r2SCAN+rVV10 predicts that CsAuBr2 (R-3m) has a principal component of the electric field gradient at the gold site of -38.4 ×10²¹ V/m² and a ηQ(Au) of 0.00. DFT (r2SCAN) gives ScAuAl2 (P4/mmm) a principal component of the electric field gradient at the gold site of 4.75 ×10²¹ V/m² and a ηQ(Au) of 0.00. DFT (r2SCAN) predicts that Y2RuIrGa (Imm2) has a principal component of the electric field gradient at the iridium site of -37.9 ×10²¹ V/m², a ηQ(Ir) of 0.51, a magnitude of the Ir quadrupole coupling constant of 749 MHz and a highest Ir NQR frequency of 390 MHz. DFT (r2SCAN) predicts that HfAu4 (I4/m) has a principal component of the electric field gradient at the gold site of -4.54 ×10²¹ V/m² and a ηQ(Au) of 0.49. DFT (r2SCAN) predicts that Ho5Ir4Si10 (#127) has a principal component of the electric field gradient at the iridium site of -8.02 ×10²¹ V/m², a ηQ(Ir) of 0.61, a magnitude of the Ir quadrupole coupling constant of 158 MHz and a highest Ir NQR frequency of 84.0 MHz. DFT (r2SCAN) predicts that PaPtBe (#194) has a principal component of the electric field gradient at the platinum site of 48.3 ×10²¹ V/m² and a ηQ(Pt) of 0.00. DFT (r2SCAN) gives CuAu4Zn4 (I4/mmm) a principal component of the electric field gradient at the gold site of -4.31 ×10²¹ V/m² and a ηQ(Au) of 0.44. DFT (r2SCAN) predicts that EuPt4Ag (#216) has a principal component of the electric field gradient at the platinum site of -20.8 ×10²¹ V/m² and a ηQ(Pt) of 0.00. DFT (r2SCAN) gives Y2FeIrSi2 (P-4m2) a principal component of the electric field gradient at the iron site of -0.78 ×10²¹ V/m², a ηQ(Fe) of 0.41, a principal component of the electric field gradient at the iridium site of 7.76 ×10²¹ V/m² and a ηQ(Ir) of 0.07. DFT (r2SCAN) predicts that Ca2Ag3AuGa4 (#115) has a principal component of the electric field gradient at the gold site of 1.95 ×10²¹ V/m² and a ηQ(Au) of 0.00. r2SCAN+rVV10 predicts that NaHg2F8 (C2/m) has a principal component of the electric field gradient at the mercury site of 15.1 ×10²¹ V/m² and a ηQ(Hg) of 0.19. r2SCAN+rVV10 gives La5AuTe4 (I4/m) a principal component of the electric field gradient at the gold site of -22.5 ×10²¹ V/m², a ηQ(Au) of 0.00, a magnitude of the Au quadrupole coupling constant of 298 MHz and a highest Au NQR frequency of 149 MHz. DFT (r2SCAN) predicts that V2MnIr3 (Cmmm) has a principal component of the electric field gradient at the manganese site of 0.29 ×10²¹ V/m² and a ηQ(Mn) of 0.27. DFT (r2SCAN) predicts that SrPtZn2 (#160) has a principal component of the electric field gradient at the platinum site of 26.0 ×10²¹ V/m² and a ηQ(Pt) of 0.00. DFT (r2SCAN) predicts that Ba2AuGa3 (Fmmm) has a principal component of the electric field gradient at the gold site of 47.4 ×10²¹ V/m², a ηQ(Au) of 0.05, a magnitude of the Au quadrupole coupling constant of 628 MHz and a highest Au NQR frequency of 314 MHz. DFT (r2SCAN) predicts that K2Au (I4/mcm) has a principal component of the electric field gradient at the gold site of -0.07 ×10²¹ V/m² and a ηQ(Au) of 0.00. DFT (r2SCAN) predicts that Zr5AuSb3 (#193) has a principal component of the electric field gradient at the gold site of 3.86 ×10²¹ V/m², a ηQ(Au) of 0.00, a magnitude of the Au quadrupole coupling constant of 51.0 MHz and a highest Au NQR frequency of 25.5 MHz. DFT (r2SCAN) gives IrIn3 (#136) a principal component of the electric field gradient at the iridium site of -2.62 ×10²¹ V/m², a ηQ(Ir) of 0.25, a magnitude of the Ir quadrupole coupling constant of 51.7 MHz and a highest Ir NQR frequency of 26.1 MHz. DFT (r2SCAN) predicts that Ni2IrPt (#123) has a principal component of the electric field gradient at the iridium site of 7.64 ×10²¹ V/m² and a ηQ(Ir) of 0.00. DFT (r2SCAN) gives double perovskite Sr2GdIrO6 a principal component of the electric field gradient at the iridium site of 8.38 ×10²¹ V/m², a ηQ(Ir) of 0.99, a magnitude of the Ir quadrupole coupling constant of 165 MHz and a highest Ir NQR frequency of 95.1 MHz. DFT (r2SCAN) gives Pd9Au2Bi4 (P-3m1) a principal component of the electric field gradient at the gold site of -7.81 ×10²¹ V/m², a ηQ(Au) of 0.00, a magnitude of the Au quadrupole coupling constant of 103 MHz and a highest Au NQR frequency of 51.6 MHz. DFT (r2SCAN) gives Ba4GaSn3 (#25) a principal component of the electric field gradient at the gallium site of -2.32 ×10²¹ V/m², a ηQ(Ga) of 0.39, a magnitude of the Ga quadrupole coupling constant of 9.60 MHz and a highest Ga NQR frequency of 4.92 MHz. r2SCAN+rVV10 gives Ir(SH)Se (P3m1) a principal component of the electric field gradient at the iridium site of 13.3 ×10²¹ V/m², a ηQ(Ir) of 0.00, a magnitude of the Ir quadrupole coupling constant of 263 MHz and a highest Ir NQR frequency of 132 MHz. DFT (r2SCAN) gives Hf4PtGe (#124) a principal component of the electric field gradient at the hafnium site of 10.0 ×10²¹ V/m², a ηQ(Hf) of 0.11, a magnitude of the Hf quadrupole coupling constant of 817 MHz, a highest Hf NQR frequency of 175 MHz, a principal component of the electric field gradient at the platinum site of -12.3 ×10²¹ V/m² and a ηQ(Pt) of 0.00.